Task: estimate the HSE06 result for the arsenic vacancy next to boron replacing gallium in AsGa (most favourable atomic arrangement for each defect charge).
Answer: algebraically smallest eigenvalue of Pij, the elastic dipole tensor, in the +1 charge state with EF at the valence-band edge (positive if the crystal expands) -20.3 eV, intermediate principal value of the force dipole tensor (elastic dipole, positive for dilation of the crystal) in the +1 charge state, EF at the valence band top -10.2 eV and maximum eigenvalue of the elastic dipole tensor Pij for q = +1 and EF = E_VBM (positive = expansive) -1.3 eV

Task: estimate the HSE06 result for nitrogen replacing oxygen next to nitrogen replacing oxygen in hexagonal La2O3 (P-3m1, #164) (most favourable atomic arrangement for each defect charge) (remark: the supercell may bias an open shell's anisotropy; not checked against measurements).
Answer: algebraically smallest eigenvalue of Pij, the elastic dipole tensor, in the +2 charge state with EF at the valence-band edge (positive if the crystal expands) 11.6 eV, intermediate principal value of the force dipole tensor (elastic dipole, positive for dilation of the crystal) in the +2 charge state, EF at the valence band top 12.0 eV and maximum eigenvalue of the elastic dipole tensor Pij for q = +2 and EF = E_VBM (positive = expansive) 13.3 eV

Q: What does HSE06 give for the magnesium vacancy next to gallium replacing magnesium in MgO (in the energetically most favorable arrangement on its migration route) (remark: a rival form or path lies close; not checked against measurements)?
A: The algebraically smallest eigenvalue of Pij, the elastic dipole tensor, in the -1 charge state with EF at the valence-band edge (positive if the crystal expands) is 1.6 eV, the intermediate principal value of the force dipole tensor (elastic dipole, positive for dilation of the crystal) in the -1 charge state, EF at the valence band top is 1.6 eV and the maximum eigenvalue of the elastic dipole tensor Pij for q = -1 and EF = E_VBM (positive = expansive) is 2.2 eV.

Task: estimate the r2SCAN result for a silicon-vacancy complex in cubic diamond (C) (in the energetically most favorable arrangement on its migration route) (remark: this method missed its lab check).
Answer: algebraically smallest eigenvalue of Pij, the elastic dipole tensor, in the -2 charge state with EF at the valence-band edge (positive if the crystal expands) -24.4 eV, intermediate principal value of the force dipole tensor (elastic dipole, positive for dilation of the crystal) in the -2 charge state, EF at the valence band top 25.4 eV and maximum eigenvalue of the elastic dipole tensor Pij for q = -2 and EF = E_VBM (positive = expansive) 25.4 eV

Task: estimate the DD-r2SCAN result for zinc on the gallium site next to tin replacing indium in GaInO4Zn (P2/m, #10) (ordered cations, ground-state configuration in each charge state) (remark: not checked against measurements).
Answer: lowest principal elastic dipole moment at charge 0 (positive sign: defect expands the lattice) -0.3 eV, intermediate eigenvalue of the elastic dipole tensor in charge state 0 (positive for lattice expansion) 1.1 eV and highest principal component of the elastic dipole tensor, P_max (charge state 0, positive for expansion of the host) 2.6 eV

Task: estimate the r2SCAN result for F on O's site next to interstitial H in HfSiO4 (I41/amd) (in its lowest form at each charge) (remark: not checked against measurements).
Answer: lowest principal elastic dipole moment at charge 0 (positive sign: defect expands the lattice) -1.2 eV, intermediate eigenvalue of the elastic dipole tensor in charge state 0 (positive for lattice expansion) 2.3 eV and highest principal component of the elastic dipole tensor, P_max (charge state 0, positive for expansion of the host) 10.4 eV

Task: estimate the DD-r2SCAN result for magnesium replacing zinc in OZn (most favourable atomic arrangement for each defect charge) (remark: not checked against measurements).
Answer: lowest principal elastic dipole moment at charge 0 (positive sign: defect expands the lattice) -0.4 eV, intermediate eigenvalue of the elastic dipole tensor in charge state 0 (positive for lattice expansion) 0.0 eV and highest principal component of the elastic dipole tensor, P_max (charge state 0, positive for expansion of the host) 0.0 eV

Task: estimate the DD-r2SCAN result for carbon at an interstitial site next to a substitutional boron dopant in Si (most favourable atomic arrangement for each defect charge).
Answer: lowest principal elastic dipole moment at charge 0 (positive sign: defect expands the lattice) -8.0 eV, intermediate eigenvalue of the elastic dipole tensor in charge state 0 (positive for lattice expansion) -3.2 eV and highest principal component of the elastic dipole tensor, P_max (charge state 0, positive for expansion of the host) 7.5 eV

Task: estimate the PBEsol result for N on C's site next to a vacancy of C in rock-salt TiC (Fm-3m) (in the lowest form on its migration path) (remark: a rival form or path lies close; not checked against measurements).
Answer: lowest eigenvalue of the elastic dipole tensor (positive for lattice expansion) -1.2 eV, second-largest principal component of the elastic dipole tensor (positive if the defect expands the lattice) -0.9 eV and largest eigenvalue of the defect force-dipole tensor (positive when the defect expands the lattice) -0.9 eV

Task: estimate the r2SCAN result for titanium replacing hafnium in monoclinic HfO2 (most favourable atomic arrangement for each defect charge) (remark: not checked against measurements).
Answer: lowest principal elastic dipole moment at charge 0 (positive sign: defect expands the lattice) -9.3 eV, intermediate eigenvalue of the elastic dipole tensor in charge state 0 (positive for lattice expansion) -6.2 eV and highest principal component of the elastic dipole tensor, P_max (charge state 0, positive for expansion of the host) -4.7 eV

Q: What does HSE06 give for Si on N's site next to a vacancy of N in β-Si3N4 (P63/m) (in its lowest form at each charge) (remark: the supercell may bias an open shell's anisotropy; not checked against measurements)?
A: The algebraically smallest eigenvalue of Pij, the elastic dipole tensor, in the +1 charge state with EF at the valence-band edge (positive if the crystal expands) is 4.8 eV, the intermediate principal value of the force dipole tensor (elastic dipole, positive for dilation of the crystal) in the +1 charge state, EF at the valence band top is 17.9 eV and the maximum eigenvalue of the elastic dipole tensor Pij for q = +1 and EF = E_VBM (positive = expansive) is 25.6 eV.

Q: What does r2SCAN give for the silicon vacancy next to bismuth replacing silicon in 4H-CSi (in the energetically most favorable arrangement on its migration route) (remark: a rival form or path lies close; the supercell may bias an open shell's anisotropy; not checked against measurements)?
A: The algebraically smallest eigenvalue of Pij, the elastic dipole tensor, in the +1 charge state with EF at the valence-band edge (positive if the crystal expands) is -12.8 eV, the intermediate principal value of the force dipole tensor (elastic dipole, positive for dilation of the crystal) in the +1 charge state, EF at the valence band top is 5.6 eV and the maximum eigenvalue of the elastic dipole tensor Pij for q = +1 and EF = E_VBM (positive = expansive) is 15.9 eV.

Q: What does r2SCAN give for the oxygen vacancy in rutile O2Sn (most favourable atomic arrangement for each defect charge) (remark: the supercell may bias an open shell's anisotropy; not checked against measurements)?
A: The algebraically smallest eigenvalue of Pij, the elastic dipole tensor, in the +1 charge state with EF at the valence-band edge (positive if the crystal expands) is -0.7 eV, the intermediate principal value of the force dipole tensor (elastic dipole, positive for dilation of the crystal) in the +1 charge state, EF at the valence band top is 4.3 eV and the maximum eigenvalue of the elastic dipole tensor Pij for q = +1 and EF = E_VBM (positive = expansive) is 4.4 eV.

Q: What does HSEsol give for Pt on Si's site in alpha-quartz SiO2 (P3221) (in its lowest form at each charge) (remark: a doubtful state; the supercell may bias an open shell's anisotropy; depends on the cell's size; not checked against measurements)?
A: The algebraically smallest eigenvalue of Pij, the elastic dipole tensor, in the -1 charge state with EF at the valence-band edge (positive if the crystal expands) is -2.5 eV, the intermediate principal value of the force dipole tensor (elastic dipole, positive for dilation of the crystal) in the -1 charge state, EF at the valence band top is 8.9 eV and the maximum eigenvalue of the elastic dipole tensor Pij for q = -1 and EF = E_VBM (positive = expansive) is 17.4 eV.

Q: What does HSE06 give for a silicon–oxygen divacancy in zircon (O4SiZr) (most favourable atomic arrangement for each defect charge) (remark: not checked against measurements)?
A: The algebraically smallest eigenvalue of Pij, the elastic dipole tensor, in the -2 charge state with EF at the valence-band edge (positive if the crystal expands) is 4.9 eV, the intermediate principal value of the force dipole tensor (elastic dipole, positive for dilation of the crystal) in the -2 charge state, EF at the valence band top is 7.8 eV and the maximum eigenvalue of the elastic dipole tensor Pij for q = -2 and EF = E_VBM (positive = expansive) is 16.8 eV.

Task: estimate the r2SCAN result for ruthenium replacing aluminum in θ-Al2Cu (remark: not checked against measurements).
Answer: lowest eigenvalue of the elastic dipole tensor (positive for lattice expansion) -9.3 eV, second-largest principal component of the elastic dipole tensor (positive if the defect expands the lattice) -1.6 eV and largest eigenvalue of the defect force-dipole tensor (positive when the defect expands the lattice) -0.6 eV

Q: What does HSEsol give for hydrogen at an interstitial site next to fluorine at an interstitial site in bixbyite In2O3 (most favourable atomic arrangement for each defect charge) (remark: not checked against measurements)?
A: The lowest principal elastic dipole moment at charge 0 (positive sign: defect expands the lattice) is 6.0 eV, the intermediate eigenvalue of the elastic dipole tensor in charge state 0 (positive for lattice expansion) is 11.5 eV and the highest principal component of the elastic dipole tensor, P_max (charge state 0, positive for expansion of the host) is 14.6 eV.

Q: What does RPBE give for the titanium vacancy next to gold replacing titanium in C54-Si2Ti (in the energetically most favorable arrangement on its migration route) (remark: a rival form or path lies close; not checked against measurements)?
A: The lowest eigenvalue of the elastic dipole tensor (positive for lattice expansion) is -4.8 eV, the second-largest principal component of the elastic dipole tensor (positive if the defect expands the lattice) is 0.2 eV and the largest eigenvalue of the defect force-dipole tensor (positive when the defect expands the lattice) is 4.4 eV.

Q: What does RPBE give for iridium replacing tantalum in WC-type NTa (remark: not checked against measurements)?
A: The lowest eigenvalue of the elastic dipole tensor (positive for lattice expansion) is 2.8 eV, the second-largest principal component of the elastic dipole tensor (positive if the defect expands the lattice) is 2.8 eV and the largest eigenvalue of the defect force-dipole tensor (positive when the defect expands the lattice) is 3.4 eV.

Q: What does PBEsol give for interstitial Mn in beta-Ga2O3 (C2/m) (in the lowest form on its migration path) (remark: a rival form or path lies close; the supercell may bias an open shell's anisotropy; not checked against measurements)?
A: The algebraically smallest eigenvalue of Pij, the elastic dipole tensor, in the +3 charge state with EF at the valence-band edge (positive if the crystal expands) is 14.1 eV, the intermediate principal value of the force dipole tensor (elastic dipole, positive for dilation of the crystal) in the +3 charge state, EF at the valence band top is 16.2 eV and the maximum eigenvalue of the elastic dipole tensor Pij for q = +3 and EF = E_VBM (positive = expansive) is 21.0 eV.

Task: estimate the HSE06 result for fluorine replacing oxygen next to aluminum replacing hafnium in HfO4Zr (Pc, #7) (ordered alloy, ground-state structure in each charge state) (remark: the supercell may bias an open shell's anisotropy; not checked against measurements).
Answer: algebraically smallest eigenvalue of Pij, the elastic dipole tensor, in the -1 charge state with EF at the valence-band edge (positive if the crystal expands) -1.9 eV, intermediate principal value of the force dipole tensor (elastic dipole, positive for dilation of the crystal) in the -1 charge state, EF at the valence band top 1.3 eV and maximum eigenvalue of the elastic dipole tensor Pij for q = -1 and EF = E_VBM (positive = expansive) 5.0 eV

Q: What does HSE06 give for copper replacing yttrium in cubic O3Y2 (Ia-3, #206) (most favourable atomic arrangement for each defect charge) (remark: not checked against measurements)?
A: The algebraically smallest eigenvalue of Pij, the elastic dipole tensor, in the -2 charge state with EF at the valence-band edge (positive if the crystal expands) is 2.5 eV, the intermediate principal value of the force dipole tensor (elastic dipole, positive for dilation of the crystal) in the -2 charge state, EF at the valence band top is 5.4 eV and the maximum eigenvalue of the elastic dipole tensor Pij for q = -2 and EF = E_VBM (positive = expansive) is 8.3 eV.

Q: What does PBEsol give for a cobalt-vacancy complex in Nb (in the energetically most favorable arrangement on its migration route) (remark: this method missed its lab check)?
A: The lowest eigenvalue of the elastic dipole tensor (positive for lattice expansion) is -19.0 eV, the second-largest principal component of the elastic dipole tensor (positive if the defect expands the lattice) is -19.0 eV and the largest eigenvalue of the defect force-dipole tensor (positive when the defect expands the lattice) is -17.0 eV.

Task: estimate the HSE06 result for N on P's site next to interstitial H in zinc-blende GaP (F-43m) (in its lowest form at each charge) (remark: not checked against measurements).
Answer: algebraically smallest eigenvalue of Pij, the elastic dipole tensor, in the +1 charge state with EF at the valence-band edge (positive if the crystal expands) -6.3 eV, intermediate principal value of the force dipole tensor (elastic dipole, positive for dilation of the crystal) in the +1 charge state, EF at the valence band top -6.3 eV and maximum eigenvalue of the elastic dipole tensor Pij for q = +1 and EF = E_VBM (positive = expansive) 4.8 eV